crystal; case; theory; remark; thermodynamic threshold energy at 0 K [eV]
F-atom loss on electron ionization of gaseous VOF3 (products: VOF2⁺ + F + 2 e⁻); -; r2SCAN-D4//ωB97X-D3(BJ); not checked against measurements; 15.38
gas-phase dissociative electron attachment e⁻ + MePO3H2 → CH3PO2OH + H⁻; parent molecule: methylphosphonic acid; PBE0-D3(BJ)//ωB97X-D3(BJ); not checked against measurements; 4.01
gas-phase dissociative ionization e⁻ + PhNMe2 → C7H8N (SMILES C[N]c1ccccc1) + CH3⁺ + 2 e⁻; parent molecule: N,N-dimethylaniline; B2GP-PLYP-D3(BJ)//ωB97X-D3(BJ); "this method's mean absolute error is over its lab check's limit; spin-contaminated"; 12.83
gas-phase dissociative electron attachment e⁻ + MnMe(CO)4 → MnMe(CO)3⁻ + CO; -; B2GP-PLYP-D3(BJ)//ωB97X-D3(BJ); "not checked against measurements; the double hybrid and the other functionals disagree; spin-contaminated"; 1.00
gas-phase dissociative electron attachment e⁻ + Ge(iPr)Cl3 → GeCl3⁻ + iPr; -; B2GP-PLYP-D3(BJ)//ωB97X-D3(BJ); not checked against measurements; -0.62
gas-phase dissociative electron attachment e⁻ + Al(tBu)2 → Al(tBu) + tBu⁻; -; PBE0-D3(BJ)//ωB97X-D3(BJ); not checked against measurements; 1.58
gas-phase dissociative ionization e⁻ + AlMe2(PH3) → AlMe2 + PH3⁺ + 2 e⁻; -; B2GP-PLYP-D3(BJ)//ωB97X-D3(BJ); not checked against measurements; 10.09
the gas-phase dissociative ionization e⁻ + Nb(NtBu)(NEt2)3 → Nb(NEt2)3⁺ (rearranged) + NtBu + 2 e⁻; -; ωB97M-V//ωB97X-D3(BJ); not checked against measurements; 10.46
the gas-phase dissociative ionization e⁻ + 4-ClC6H4NH2 → C6H6N⁺ (SMILES Nc1cc[c]cc1) + Cl + 2 e⁻; parent molecule: 4-chloroaniline; ωB97M-V//ωB97X-D3(BJ); -; 11.79
the gas-phase ion-pair formation e⁻ + SbHBr2 → SbBr2⁺ + H⁻ + e⁻; -; B2GP-PLYP-D3(BJ)//ωB97X-D3(BJ); not checked against measurements; 10.02
gas-phase dissociative ionization e⁻ + Zr(CH2tBu)Cl3 → ZrCl3⁺ + CH2tBu + 2 e⁻; -; ωB97M-V//ωB97X-D3(BJ); not checked against measurements; 10.79
ion-pair production in the gas phase (e + Al(SiH3)Cl2 → Al(SiH3)Cl⁺ + Cl⁻ + e); -; PBE0-D3(BJ)//ωB97X-D3(BJ); not checked against measurements; 8.23
gas-phase dissociative ionization e⁻ + ZrCp(OH)2 → Zr(OH)2⁺ + Cp + 2 e⁻; -; B2GP-PLYP-D3(BJ)//ωB97X-D3(BJ); not checked against measurements; 10.87
gas-phase negative ion formation via e⁻ + RuOBr4 → RuBr4⁻ + O; -; r2SCAN-D4//ωB97X-D3(BJ); "not checked against measurements; a ground state's spin is unsure"; -0.11
gas-phase negative ion formation via e⁻ + NiCl2(NH3) → NiCl(NH3)⁻ + Cl; -; CCSD(T)//ωB97X-D3(BJ); "not checked against measurements; a ground state's spin is unsure"; 2.79
gas-phase dissociative electron attachment e⁻ + Si(NMe2)3(NEtMe) → Si(NMe2)3⁻ + NEtMe; -; ωB97M-V//ωB97X-D3(BJ); not checked against measurements; 3.19
F⁺ fragment ion production via e⁻ + SiF2I → SiFI + F⁺ + 2e⁻ in the gas phase; -; r2SCAN-D4//ωB97X-D3(BJ); not checked against measurements; 22.43
gas-phase dissociative ionization e⁻ + CuCl(PMe3) → CuCl + PMe3⁺ + 2 e⁻; -; r2SCAN-D4//ωB97X-D3(BJ); not checked against measurements; 10.13
the gas-phase dissociative ionization e⁻ + AlMe(NHtBu) → AlMe + NHtBu⁺ (rearranged) + 2 e⁻; -; ωB97M-V//ωB97X-D3(BJ); not checked against measurements; 7.46
gas-phase dissociative electron attachment e⁻ + AlMe2(OEt) → AlMe2 + OEt⁻; -; r2SCAN-D4//ωB97X-D3(BJ); not checked against measurements; 3.19
gas-phase negative ion formation via e⁻ + TeOF3 → TeF3⁻ + O; -; r2SCAN-D4//ωB97X-D3(BJ); not checked against measurements; 0.32
NH2⁻ + ScH2 fragmentation channel in DEA to gaseous ScH2(NH2); -; PBE0-D3(BJ)//ωB97X-D3(BJ); not checked against measurements; 3.72
gas-phase negative ion formation via e⁻ + NbOF → NbF⁻ + O; -; PBE0-D3(BJ)//ωB97X-D3(BJ); "not checked against measurements; a ground state's spin is unsure"; 6.53
loss of Cl⁻ from BiCl3 on gas-phase electron attachment to leave neutral BiCl2; -; CCSD(T)//ωB97X-D3(BJ); not checked against measurements; -0.48
the gas-phase dissociative electron attachment e⁻ + Ti(OMe)3(SMe) → Ti(OMe)3⁻ + SMe; -; PBE0-D3(BJ)//ωB97X-D3(BJ); not checked against measurements; 2.91
electron-induced dipolar dissociation of gaseous SiF(NCO) into SiF⁺ and NCO⁻; -; ωB97M-V//ωB97X-D3(BJ); not checked against measurements; 8.65
ion-pair production in the gas phase (e + SiHFI → SiHF⁺ + I⁻ + e); -; PBE0-D3(BJ)//ωB97X-D3(BJ); not checked against measurements; 8.50
the gas-phase dissociative ionization e⁻ + GeMe(OH)2 → GeMe(OH)⁺ + OH + 2 e⁻; -; PBE0-D3(BJ)//ωB97X-D3(BJ); not checked against measurements; 11.08
gas-phase dissociative electron attachment e⁻ + Rh(hfac)(CO) → Rh(CO) + hfac⁻; hfac: hexafluoroacetylacetonato; ωB97M-V//ωB97X-D3(BJ); not checked against measurements; -0.42
electron ionization of gaseous Ni(CO)3(PH3) with neutral loss of Ni(CO)2(PH3) to leave CO⁺ and 2 free electrons; -; PBE0-D3(BJ)//ωB97X-D3(BJ); not checked against measurements; 15.22
gas-phase dissociative electron attachment e⁻ + AlEt → Al + C2H5⁻; -; B2GP-PLYP-D3(BJ)//ωB97X-D3(BJ); not checked against measurements; 3.04
H⁺ fragment ion production via e⁻ + NHF → NF + H⁺ + 2e⁻ in the gas phase; -; PBE0-D3(BJ)//ωB97X-D3(BJ); not checked against measurements; 16.72